{"compound": "La6MoO12", "space_group": "#148", "system": "under 8 GPa", "method": "HSE06", "calculated minimum direct band gap [eV]": 3.700}